Task: estimate the harmonic transition-state theory on rev-vdW-DF2 result for *CH2CO → *CH2C + *O over Ir(100) (remark: this method missed its lab check on barriers).
Answer: log10 of the forward rate constant in s⁻¹ (200 °C) 4.8, log10 of the forward rate constant in s⁻¹ (300 °C) 6.3, log10 of the forward rate constant in s⁻¹ (400 °C) 7.3, log10 of the backward rate constant in s⁻¹ (300 °C, per site at unit coverages) 6.8 and log10 of the reaction probability per collision from the gas (300 °C) 0.0

Task: estimate the r²SCAN result for S solute at the (11-22)[1-100] symmetrical tilt grain boundary in hcp Ru (one solute per 0.95 nm² of boundary area) (remark: not checked against measurements; the host has moments that may be an artifact).
Answer: free-surface segregation energy from a substitutional site in bulk Ru (negative if bound) (solute left where the cleavage finds it) -4.21 eV

Task: estimate the r²SCAN result for an O atom (bonded to 2 In and 2 Zn; 2.88 Å from the defect) at an O vacancy (charge 0; the missing O was bonded to 3 In; nearest metals In at 1.9 Å, In at 2.0 Å, In at 2.5 Å, Zn at 3.0 Å and Zn at 3.1 Å) in amorphous ternary oxide containing indium and zinc in a mole ratio of 2 to 1 (remark: such values missed their lab check; a learned potential made the glass).
Answer: quadrupole coupling C_Q of ¹⁷O 2.95 MHz and field-gradient asymmetry η 0.70

Q: What does r²SCAN give for an Mg atom inserted into amorphous Na2Si2O5 (total charge +2, EF halfway between the band edges, sample mean over cells with the metal at each cell's lowest-energy site) (remark: not checked against measurements; a learned potential made the glass)?
A: The solution energy (against bulk Mg) is -2.84 eV and the solution energy (against a free Mg atom) is -4.55 eV.

Q: What does ωB97X-D3(BJ) give for gaseous V(NtBu)Cl3⁺ (doublet, cation of: (tert-butylimido)trichlorovanadium) (remark: the ion is at best metastable)?
A: The V-N distance is 1.678 Å, the shortest V-Cl distance (center to ligand) is 2.076 Å, the longest V-Cl distance (center to ligand) is 2.093 Å, the smallest Cl-V-Cl angle is 111 degrees, the largest Cl-V-Cl angle is 117 degrees and the smallest Cl-V-N angle is 104 degrees.

Task: estimate the optB86b-vdW result for a bilayer of α-In2Se3-type Al2Te3 (fourfold side down) sliding from AbBcA BaAcB to AbBcA CbBaC stacking (site letters run upward through the stack, cations lowercase and anions uppercase) (remark: not checked against measurements; rough, as the gap is nearly or fully closed; sensitive to the choice of valence shells; a change to the β form may be easier than sliding).
Answer: sliding barrier (out of AbBcA BaAcB stacking) 20.75 meV per unit cell, sliding barrier per area (out of AbBcA BaAcB stacking) 1.432 meV/Å² and sliding barrier (out of AbBcA CbBaC stacking) 20.45 meV per unit cell

Q: What does r²SCAN give for the Va_O–W_Hf center in monoclinic HfO2 (at the O site with 3 Hf neighbors (average distance 2.08 Å), spin moment 3 μB in the -1 charge state and 2 μB in the -2 charge state) (remark: the spin is unsure; the host also self-traps holes; such energies were too low in their lab check)?
A: The vertical emission energy if radiative (hole capture at charge -2) is 3.11 eV.

Task: estimate the ωB97X-D3(BJ) result for the transition state for the protolysis reaction Ta(CH3)3Cl2 + CH3C(O)OH → Ta(CH3C(O)O)(CH3)3Cl + HCl in the gas phase (via the spin-singlet route).
Answer: H-Cl distance (forming bond) 1.41 Å and H-Cl Mayer bond order (forming bond) 0.71